DFT results

* tetragonal ZrSiO₄ (I4₁/amd), missing oxygen atom complexed with a missing silicon atom, charge -3, spin 1/2, about Cs symmetry, nucleus: O with 2 Zr at 1.92 to 2.00 Å, 4.57 Å from the atom with the most spin: HSE06 oxygen-17 hyperfine interaction tensor eigenvalue closest to zero 0.09 MHz, oxygen-17 hyperfine interaction tensor eigenvalue with the middle absolute value 0.36 MHz, ¹⁷O HFC principal value Aii (greatest in magnitude) -7.19 MHz, core-polarisation term of the isotropic ¹⁷O HFCC 1.69 MHz